tetragonal AuCu3 intermetallic (I4/mmm), (100) surface plane, t_film = 5.6 Å | r2SCAN+SOC (remark: doubtful: it includes the strain energy of another functional's geometry) | surface energy 1.54 J m⁻²
monoclinic gallium tantalum niobium oxide (Ga4Ta3NbO16) (C2) | SG4 | effective mass of electrons 1.03 m_0
Zr3PdZn8 (Cm) | r2SCAN+SOC | density of states within about 0.4 eV of the Fermi energy 0.562 states/eV per atom
tetragonal calcium zinc gallium silicide (Ca2Zn4Ga3Si) (P-4m2), silver dopant on a zinc site (site 3 of 3), sublattice concentration 1/12 | DFT (r2SCAN) | substitution energy E_sub 0.27 eV
monoclinic scandium hafnium titanium oxide (Sc4HfTiO10) (Cm), neutral scandium vacancy (site 3 of 4), supercell of 48 atoms | DFT (PBEsol) | total magnetic moment per cell 2.952 Bohr magnetons | maximum local spin moment 0.585 Bohr magnetons
monoclinic HBiSe2O6 (Cc), ultrathin sheet, 1-layer-thick film | rVV10 | cleavage energy E_cl 0.39 J m⁻²
monoclinic Bi3PS3 (010) (P2_1/m), t_film = 10.2 Å | N12-SX | computed lowest direct bandgap 0.480 eV
tetragonal Ti2Ni intermetallic (I4/mcm), (101) surface plane, t_film = 13.2 Å | DFT-LDA (remark: doubtful: it includes the strain energy of another functional's geometry) | surface energy 2.37 J m⁻²
Co6SiGe2 (P-62m), As substituting for Ge, 1 in 6 | DFT-LDA | density of states within about 0.4 eV of the Fermi energy 1.332 states/eV per atom | spin polarisation near the Fermi level -48.39 % | total magnetic moment per cell 14.4 Bohr magnetons | maximum local spin moment 0.872 Bohr magnetons
tetragonal Y4Ag3Zn intermetallic (P4/mmm), (110) surface plane, t_film = 7.5 Å | DFT (PBEsol) (remark: doubtful) | density of states within about 0.2 eV of the Fermi energy 0.974 states/eV per atom
titanium vanadium carbide (Ti3V2C5), thin film exposing the (010) face, roughly 8 Å in thickness, outermost Ti sites occupied by Cr | MVS | density of states within about 0.2 eV of the Fermi energy 0.467 states/eV per atom | spin polarisation near the Fermi level 43.03 %
tetragonal GeS2 (germanium disulfide) (P4_2/nmc) | vdW-DF | bulk modulus B_0 28 GPa; vs observed: GeS2 (amorphous): bulk modulus 13.5 GPa
YPd3AuB (P-31m), neutral Pd-on-Y antisite (18-fold site), 36-atom cell, from the pure elements | DFT (PBEsol) | ΔE_f 2.66 eV
trigonal Al2InP2Sb (P3m1), silicon dopant on a phosphorus site (next to 3 Al and 1 In), 12.5% Si substitution | SCAN | density of states within about 0.4 eV of the Fermi energy 0.085 states/eV per atom
tetragonal calcium copper silicide (CaCu4Si3) (P4/mmm), neutral copper vacancy, supercell of 32 atoms | DFT-LDA | density of states within about 0.4 eV of the Fermi energy 0.379 states/eV per atom
trigonal Cs3Cl2Br (P-3m1) | PBEsol+D3(BJ) | ΔE_f -2.31 eV per atom